{"compound": "the reaction H2* → 2 H* on Si-terminated PtSi(011) (axes b < a < c) precovered with 11.4 F per nm²", "system": "1.58 nm² cell", "method": "rev-vdW-DF2", "remark": "this method missed its lab check on clean surfaces' barriers; the layer has a lower arrangement that the search missed; the surface itself rearranges; counts from the reactant's rearranged layer; the search may have missed a lower arrangement of the layer; may include a further rebuilding of the surface; the layer is metastable; the clean surface was searched harder than the layer", "energy of the transition state less that on the clean surface, both relative to the gas [eV]": 0.96}
{"compound": "gaseous GaMe2(NH3)", "system": "name: amminedimethylgallium", "method": "binary-encounter-Bethe (BEB) theory on G0W0 levels//ωB97X-D3(BJ)", "remark": "not checked against measurements", "total electron-impact ionization cross section at 50 eV [Å²]": 13.7, "total electron-impact ionization cross section at 70 eV [Å²]": 14.2, "total electron-impact ionization cross section at 100 eV [Å²]": 13.6, "total electron-impact ionization cross section at 200 eV [Å²]": 10.8, "total electron-impact ionization cross section at 500 eV [Å²]": 6.53, "total electron-impact ionization cross section at 1000 eV [Å²]": 4.05}
{"compound": "breaking of the Al-P bond in a cluster model of AlP, Al(OH)2(H2O)-PH2, on reaction with HF in the aqueous phase", "system": "microsolvated by 3 extra waters, 1 mol/L etchant, metal binds the entering ligand first", "method": "PBE0-D3(BJ)/SMD//B3LYP-D4", "remark": "this method missed its lab check; the metal has fewer neighbors than in many solids, so may react far more easily than its film; the metal may hold too few waters; ωB97M-V's barriers on metals are below measured ones", "Gibbs energy barrier at 25 °C (largest rise from the reactants or any minimum reached first) [kJ/mol]": 41.6, "log10 of the Eyring rate per bond in s⁻¹ (25 °C, 1 mol/L of etchant)": 5.5}
{"compound": "formation of the TaCl3(NiPr2)⁺/Cl⁻ ion pair in electron collisions with free TaCl4(NiPr2) molecules", "method": "B2GP-PLYP-D3(BJ)//ωB97X-D3(BJ)", "remark": "not checked against measurements", "thermochemical threshold energy at 0 K [eV]": 6.31}
{"compound": "gaseous VCl3(OtBu)⁺", "system": "cation of: (tert-butoxo)trichlorovanadium", "method": "ωB97M-V//ωB97X-D3(BJ)", "ground-state spin multiplicity": 1}
{"compound": "surface reaction MoOCl3_ads → MoCl3_ads + O_ads on Mo(110) with 14.3 × 10¹⁴ cm⁻² of preadsorbed Al", "system": "simulation cell of 1.12 nm² in the surface plane", "method": "harmonic transition-state theory on rev-vdW-DF2", "remark": "this method missed its lab check on clean surfaces' barriers; may be too fast, as any rise to the separated fragments isn't counted; further bonds break past the saddle", "log10 of the reaction probability per collision from the gas (300 °C)": 0.0}
{"compound": "diamond cubic Si", "system": "substitutional Pt next to substitutional B (Pt_{Si}–B_{Si}), most stable configuration of each charge state", "method": "HSE06", "relaxation volume (charge +1, Fermi level at the valence band top) [Å³]": -19.2, "relaxation volume (charge +1, Fermi level at the conduction band bottom) [Å³]": -22.1, "slope of the formation energy with tensile biaxial strain in the (001) plane (charge +1, Fermi level at the valence band top) [meV/%]": 148, "slope of the formation energy with tensile strain under uniaxial stress along [110] (charge +1, Fermi level at the valence band top, minimum over orientations) [meV/%]": 67, "slope of the formation energy with tensile strain under uniaxial stress along [110] (charge +1, Fermi level at the valence band top, maximum over orientations) [meV/%]": 71}
{"compound": "Mo2C", "space_group": "Pbcn", "system": "Cd migration by the interstitial mechanism, axes a < c < b", "method": "optB86b-vdW on r²SCAN geometries", "remark": "not checked against measurements", "migration barrier (along [001]) [eV]": 0.56, "migration barrier (in all three dimensions) [eV]": 1.78, "solution energy at the highest saddle (against bulk Cd) [eV]": 7.95}
{"compound": "wurtzite ZnO, clean (10-10) surface", "system": "ordered monolayer of the thiol C6H5F9S (R-SH → RS* + H*, R = 1H,1H,2H,2H-perfluorohexyl, H* on a surface anion)", "method": "rev-vdW-DF2", "remark": "not checked against measurements; a small difference, which magnifies errors", "reaction energy per added molecule (on going from 1.99 to 2.39 per nm², negative if favourable) [eV]": -1.9, "reaction energy per added molecule (on going from 2.39 to 2.98 per nm², negative if favourable) [eV]": -2.1}
{"compound": "reaction Al(CH3)2(Cp)* → Al(CH3)2* + (Cp)* on Al/Ni-terminated NiAl(110)", "method": "r²SCAN+rVV10//rev-vdW-DF2", "remark": "the same calculation in rev-vdW-DF2 missed its lab check; an adsorbate's ring lies on the surface, and has nearly left its metal; no saddle was found on the path", "energy of the proposed path's top above the adsorbed reactant [eV]": 0.10}
{"compound": "CdTe (F-43m) with I on 3.12% of the Te sites (4.5×10²⁰ cm⁻³)", "system": "periodic array of neutral dopants, at the undoped r2SCAN+rVV10 lattice, no spin-orbit coupling", "method": "TASK on r²SCAN geometries", "remark": "the same calculation in HSE06 missed its lab check", "theoretical change in the band gap on doping (between the host-like band edges) [eV]": -0.010}
{"compound": "NbC", "space_group": "Fm-3m", "system": "Cl trapped at a vacancy of C, Cl next to 6 Nb and 12 C", "method": "r2SCAN", "remark": "not checked against measurements; the small cell strains the interstitial, raising its energy", "binding energy of interstitial Cl to the vacancy (positive if they attract, without zero-point energy) [eV]": 4.94, "binding energy of interstitial Cl to the vacancy (positive if they attract, with zero-point energy) [eV]": 4.94}
{"compound": "m-HfO2", "system": "interstitial Li next to In on the Hf site (Li_{i}–In_{Hf}), charge -1, spin 1/2, about C1 symmetry, nucleus: Li with 4 O at 1.88 to 1.96 Å, 1 In at 2.42 Å and 1 Hf at 2.53 Å, part of the defect, 2.53 Å from the atom with the most spin", "method": "HSE06", "remark": "this charge is never the stable one", "principal ⁷Li hyperfine value (smallest in size) [MHz]": 0.69, "principal ⁷Li hyperfine value (middle in size) [MHz]": -1.40, "principal ⁷Li hyperfine value (largest in size) [MHz]": -1.96}
{"compound": "gaseous Fe(C2Me2)(CO)4", "system": "name: (2-butyne)tetracarbonyliron", "method": "ωB97M-V//ωB97X-D3(BJ)", "Fe 3d share of the orbital emptied by vertical ionization [%]": 50, "C 2p share of the orbital emptied by vertical ionization [%]": 33, "O 2p share of the orbital emptied by vertical ionization [%]": 7, "C 2s share of the orbital emptied by vertical ionization [%]": 5, "root-mean-square radius of the orbital emptied by vertical ionization [Å]": 1.7}
{"compound": "Lu-substituted polar orthorhombic ZrO2 with Lu on 6.25% of cation sites and 1.56% of the O sites vacant to compensate it", "system": "(111) film, 0% biaxial strain, Zr30Lu2O63 SQS cell, homogeneous polarization switching via Pbcm with O crossing the cation planes", "method": "LDA", "remark": "not checked against measurements", "switching barrier [meV per formula unit]": 141.3, "energy of the reversed state relative to the start, with the dopants left in place [meV per formula unit]": 1.8, "spontaneous polarization (half the charge switched along c) [μC/cm²]": 66.4}
{"compound": "wurtzite InN", "space_group": "P63mc, No. 186", "system": "N vacancy, charge state +1, free-carrier scattering neglected, defect concentration 1 × 10²⁰ cm⁻³, directionally averaged", "method": "PBEsol (partly with r²SCAN force constants) + T-matrix and Boltzmann transport", "remark": "the same calculation in r2SCAN missed its lab check on dopants that give free carriers; the defect's scattering is probably a little low; the host's gap nearly or wholly closes in this functional; a lower structure may have been missed; this charge state may not be the stable one", "lattice thermal conductivity at 300 K (free paths limited by boundaries to 20 nm) [W/(m K)]": 8.86, "lattice thermal conductivity at 300 K (free paths limited by boundaries to 100 nm) [W/(m K)]": 16.4, "lattice thermal conductivity at 300 K (free paths limited by boundaries to 1000 nm) [W/(m K)]": 24.7}
{"compound": "an adlayer of cod on Al/Cu-terminated θ-CuAl2(101)", "system": "1.88 nm² cell, cod: 1,5-cyclooctadiene", "method": "rev-vdW-DF2", "work function (3.2 per nm²) [eV]": 3.94, "mean Bader charge per adsorbate (3.2 per nm²) [e]": -0.75}
{"compound": "dissociation of adsorbed CH3N(CH2)CH3 into CH3N(CH2)CH2* and H* on Al-terminated Ni2Al3(10-11)", "method": "RPBE//rev-vdW-DF2", "activation barrier from the adsorbed reactant [eV]": 1.49}
{"compound": "amorphous ternary oxide containing indium and zinc in a mole ratio of 1 to 5", "system": "O atom (bonded to 4 Zn; 3.39 Å from the defect) at an O vacancy (charge 0; the missing O was bonded to 1 In and 3 Zn; nearest metals Zn at 1.7 Å, In at 1.8 Å, Zn at 2.1 Å, Zn at 2.2 Å and Zn at 3.2 Å)", "method": "HSE06 on r²SCAN geometries", "remark": "such values missed their lab check; a learned potential made the glass; includes a lasting rearrangement of the glass", "quadrupole coupling C_Q of ¹⁷O [MHz]": 0.95}
{"compound": "PdSi", "space_group": "Pnma, No. 62", "system": "free-standing [100] NW (diameter 0.45 nm), periodic Pd3Si3 cell of 6 atoms, current parallel to the wire, at 300 K", "method": "RPBE on rescaled r²SCAN geometries", "remark": "not checked against measurements; partly reconstructed from the ideal cut", "ballistic conductance (Fermi level shifted by -0.2 eV) [G₀]": 0.723, "ballistic conductance (Fermi level shifted by -0.1 eV) [G₀]": 0.0471, "ballistic conductance (Fermi level shifted by +0.1 eV) [G₀]": 0.125, "ballistic conductance (Fermi level shifted by +0.2 eV) [G₀]": 1.35}
{"compound": "α-GeSe", "space_group": "Pnma", "system": "Pd on Ge's site", "method": "r²SCAN+rVV10 with HSE06 band edges", "remark": "less sure for a partly filled d or f shell; a charge may not be stable", "transition level above valence band (0/-1) [eV]": 0.56, "transition level below conduction band (0/-1) [eV]": 0.80, "transition level above valence band (-1/-2) [eV]": 0.72, "transition level below conduction band (-1/-2) [eV]": 0.64}
{"compound": "MoSi2", "space_group": "I4/mmm, No. 139", "system": "(001) cleavage with Ir replacing Mo atoms at the fracture plane, C11b structure with 2.44 Ir atoms per nm² (equivalently 1 per 4 2D primitive cells), neutral cell, separation between planes 1.33 Å apart, both cleavage faces terminated by Si", "method": "PBEsol on rescaled r²SCAN geometries", "remark": "not checked against measurements", "change in the relaxed work of separation per Ir atom (its segregation energy from the crystal to the new surface, negative if it embrittles) [eV]": -1.35, "relative change in the relaxed work of separation (from the pure crystal's) [%]": -10.1, "relaxed work of separation (both faces together) [J/m²]": 4.74}
{"compound": "amorphous InGaZnO4 with 6.9 OH per nm²", "system": "band of the Ga-O stretch of O bonded to Ga and Si (mixed with the Si-O stretch of O bonded to Ga and Si; 2 modes per cell) at the reacting site after the step O-H* + O-SiH2(NHtBu)* → (O)2SiH2* + tBuNH2 (earlier: SiH2(NHtBu)2 binds at O-H and loses NHtBu as tBuNH2), 1.2 nm² cell", "method": "r²SCAN+rVV10", "remark": "such values missed their lab check in r2SCAN+rVV10; one small patch, and a learned potential made the glass; the product may have lower forms", "harmonic wavenumber of the band's lowest mode [cm-1]": 535, "harmonic wavenumber of the band's highest mode [cm-1]": 562, "harmonic wavenumber (as seen by a field normal to the surface) [cm-1]": 561, "harmonic wavenumber (as seen by a field parallel to the surface) [cm-1]": 542}
{"compound": "the gas-phase oxidative addition Rh(MeCp) + CH4 → RhH(MeCp)(CH3)", "method": "ωB97M-V//ωB97X-D3(BJ)", "Eckart tunneling factor at the highest transition state (100 °C, singlet path)": 1.4, "Eckart tunneling factor at the highest transition state (200 °C, singlet path)": 1.2, "Eckart tunneling factor at the highest transition state (300 °C, singlet path)": 1.1, "Eckart tunneling factor at the highest transition state (400 °C, singlet path)": 1.1}